Calculated properties

LAK on r2SCAN geometries predicts that an O atom (bonded to 1 In, 1 Ga and 2 Zn; 3.79 Å from the defect) at an O vacancy (charge +2; the missing O was bonded to 1 Ga and 2 Zn; nearest metals Zn at 2.3 Å, Ga at 2.3 Å, Ga at 3.0 Å, Zn at 3.2 Å and Ga at 3.8 Å) in amorphous InGaZnO4 of low density (5.53 g/cm³) (remark: such values missed their lab check; a learned potential made the glass; includes a lasting rearrangement of the glass) has a ¹⁷O quadrupole coupling constant (C_Q) of 1.95 MHz.